Computed values

* Pt2MnZr (P4/mmm), neutral carbon at an interstitial site, 32 atoms per supercell: SOGGA N(E) within ~0.4 eV of E_F 0.618 states/eV per atom, spin polarization P close to the Fermi level -59.21 %, total magnetic moment per cell 21.61 Bohr magnetons, maximum atom-resolved spin moment 3.024 Bohr magnetons
* Cu4AuHf (F-43m), neutral missing gold atom, 24 atoms per supercell: DFT-HSE06 N(E) within ~0.4 eV of E_F 0.366 states/eV per atom
* WNb3Si2C6 (P3m1): optB88-vdW N(E) within ~0.4 eV of E_F 0.457 states/eV per atom
* Mg3YRhNi7 (R3m): DFT-r2SCAN N(E) within ~0.4 eV of E_F 0.875 states/eV per atom
* Pd3CaSi2 (Imm2), germanium-on-silicon substitution (site 2 of 2), 1 in every 12 substituted: BEEF-vdW N(E) within ~0.4 eV of E_F 0.376 states/eV per atom
* Co2Rh3La2B4 (Fmmm), neutral missing lanthanum atom, 33 atoms per supercell: r²SCAN+rVV10 N(E) within ~0.4 eV of E_F 0.284 states/eV per atom
* ZnPd4Sc2Y (R-3m), gallium-on-zinc substitution, 1 in every 4 substituted: r²SCAN+rVV10 N(E) within ~0.4 eV of E_F 0.587 states/eV per atom
* U2Ni12P7 (P-6), Hf substituting for U (18-fold site), 1 in 4: DFT-HSE06 N(E) within ~0.4 eV of E_F 0.361 states/eV per atom, spin polarization P close to the Fermi level -3.54 %, total magnetic moment per cell 8.287 Bohr magnetons, maximum atom-resolved spin moment 2.077 Bohr magnetons
* HfZrV4 (F-43m): rVV10 N(E) within ~0.4 eV of E_F 1.984 states/eV per atom
* CoTi3Si2 (Pnnm): DFT-HSE06 N(E) within ~0.4 eV of E_F 0.494 states/eV per atom
* B2 rhodium aluminide (Pm-3m), molybdenum-on-aluminum substitution, 1 in every 16 substituted: DFT-r2SCAN N(E) within ~0.4 eV of E_F 0.411 states/eV per atom, spin polarization P close to the Fermi level 18.00 %, maximum atom-resolved spin moment 1.458 Bohr magnetons
* ordered Fe3Sn0.5Si0.5 (P4/mmm): DFT-PBEsol N(E) within ~0.4 eV of E_F 0.887 states/eV per atom, spin polarization P close to the Fermi level -15.17 %, maximum atom-resolved spin moment 2.656 Bohr magnetons